crystal  symmetry  theory  V/N [Å³/atom]
Ga2Al3P3Sb2  Imm2  mBEEF  23.6